Calculated properties

With PBEsol, we obtain for Ir3Ni3Ge2Si (space group P-62m) a formation enthalpy of -0.3 eV/atom.
With r²SCAN, we obtain for Sr2IBr3 (space group P-4m2) a formation enthalpy of -2.4 eV/atom.
Calculations on magnesium zirconium tin oxide (Mg4ZrSnO8) (space group P2/m) with SOGGA yield a formation enthalpy of -2.6 eV/atom.
Calculations on Li2YAlSeS3 (space group Pm) with vdW-DF-cx yield a formation enthalpy of -1.7 eV/atom.
With PBEsol, we obtain for LaZnGe2Si (space group I4mm) a formation enthalpy of -0.4 eV/atom.
With PBEsol, we obtain for cadmium mercury zinc selenide (CdHg3Zn4Se8) (space group P3m1) a formation enthalpy of -0.5 eV/atom.
Calculations on Ga2BN2P (space group Imm2) with LAK (remark: doubtful: it includes the strain energy of another functional's geometry) yield a formation enthalpy of -0.5 eV/atom.
With PBEsol, we obtain for YTiAl (space group P4/nmm) a formation enthalpy of -0.2 eV/atom.
Calculations on KNaMg2Bi2 (space group P4mm) with AM05 yield a formation enthalpy of -0.4 eV/atom.
Calculations on magnesium thioaluminate (MgAl2S4) (space group P-42m) with MACE-MPA-0 (machine-learned potential) yield a formation enthalpy of -1.2 eV/atom.
With PBEsol, we obtain for intermetallic Rh5Zn (space group Cmmm) a formation enthalpy of -0.1 eV/atom.
With LDA, we obtain for GaAl3PSb3 (space group R3m) a formation enthalpy of -0.2 eV/atom.
With optB88-vdW, we obtain for mercury vanadium oxide (Hg2V2O7) (space group C2/m) (remark: doubtful: it includes the strain energy of another functional's geometry) a formation enthalpy of -2.0 eV/atom.
Calculations on niobium nickel silicide (NbNi2Si2) (space group I4/mmm) with PBEsol yield a formation enthalpy of -0.7 eV/atom.
With LDA, we obtain for potassium trichloride (KCl3) (space group R-3m) a formation enthalpy of -1.2 eV/atom.
Calculations on Sn5S2Se3 (space group R-3m) with PET-OMAD-S (machine-learned potential) yield a formation enthalpy of -0.4 eV/atom.
Calculations on barium radium selenide (BaRaSe2) (space group P4/mmm) (periodic 1/1 multilayer) with GAM yield a formation enthalpy of -1.7 eV/atom.
Calculations on Rb2CdZnP2 (space group P-6m2) with PBEsol yield a formation enthalpy of -0.3 eV/atom.
With r²SCAN, we obtain for KTl3Br4 (space group Pm-3m) a formation enthalpy of -1.3 eV/atom.
With PBEsol, we obtain for Li2GeSiS4 (space group Fmm2) a formation enthalpy of -0.9 eV/atom.
With LDA, we obtain for YNi2Al (space group P4/mmm) (remark: doubtful: it includes the strain energy of another functional's geometry) a formation enthalpy of -0.4 eV/atom.
With HSE06, we obtain for HfSiCSn (space group P3m1) a formation enthalpy of 0.6 eV/atom.
With HSE06, we obtain for NaInSeTe (space group R3m) (remark: doubtful: it includes the strain energy of another functional's geometry) a formation enthalpy of -0.8 eV/atom.
With r²SCAN, we obtain for intermetallic AgPt2Cu (space group Pmmm) a formation enthalpy of 0.0 eV/atom.
With rSCAN, we obtain for intermetallic ScAgZn2 (space group Fm-3m) a formation enthalpy of -0.3 eV/atom.
Calculations on CaPtGeSi2 (space group I4mm) with PET-OMat-S (machine-learned potential) yield a formation enthalpy of -0.6 eV/atom.
Calculations on SnHg4Se2Te3 (space group Cm) with PET-MAD-S 1.6 (machine-learned potential) yield a formation enthalpy of -0.2 eV/atom.
With PBEsol, we obtain for hafnium zirconium tin nitride (HfZrSnN) (space group P-6m2) a formation enthalpy of -1.2 eV/atom.
Calculations on gold aluminum sulfide (AuAlS2) (space group P2/c) with LAK (remark: doubtful: it includes the strain energy of another functional's geometry) yield a formation enthalpy of -0.9 eV/atom.
With vdW-DF-cx, we obtain for Ga5PSb4 (space group I-4) a formation enthalpy of -0.2 eV/atom.
With HSE06, we obtain for beryllium cadmium zinc telluride (BeCd2Zn5Te8) (space group R3m) a formation enthalpy of -0.6 eV/atom.
With vdW-DF3-opt2, we obtain for Zn2GeSiAs4 (space group I-42m) a formation enthalpy of -0.1 eV/atom.